First-principles data

Q: What does r²SCAN+rVV10 give for orthorhombic GaNpBr4 (space group Imma, No. 74)?
A: The m_e* (DOS) is 13 m_0, the N_C (300 K) is 1.1e+21 cm⁻³, the energy separation to the next conduction band of the same spin is 0.00 eV, the valence-band hole effective mass is 3.2 m_0, the m_dh* is 6.4 m_0 and the valence-band effective DOS at 300 K is 4.1e+20 cm⁻³.

Task: estimate the r2SCAN result for Ge2SiO6 (space group Ibam).
Answer: m_e* (DOS) 0.50 m_0, N_C (300 K) 8.9e+18 cm⁻³, energy distance from the lowest conduction band to the next 1.14 eV, valence-band hole effective mass 5.2 m_0, m_dh* 8.2 m_0 and valence-band effective DOS at 300 K 5.9e+20 cm⁻³

Q: What does r2SCAN give for tetragonal Ca3CdS4 (space group P4/mmm, No. 123)?
A: The m_e* (DOS) is 0.37 m_0, the N_C (300 K) is 5.7e+18 cm⁻³, the energy distance from the lowest conduction band to the next is 0.58 eV, the valence-band hole effective mass is 0.60 m_0, the m_dh* is 2.2 m_0 and the valence-band effective DOS at 300 K is 8.4e+19 cm⁻³.

Task: estimate the r2SCAN result for tetragonal Li2CuSiO4 (space group I-42m, No. 121).
Answer: m_e* (DOS) 12 m_0, N_C (300 K) 1e+21 cm⁻³, energy separation to the next conduction band of the same spin 3.30 eV, valence-band hole effective mass 14 m_0, m_dh* 24 m_0 and valence-band effective DOS at 300 K 3e+21 cm⁻³